Simulation summary

Formula; Symmetry; Functional; Direction-averaged hole mass mh (harmonic mean) [m₀]
trigonal ordered Mg₀.₅Cd₀.₅S₀.₇₅Se₀.₂₅; P3m1; TASK; 0.571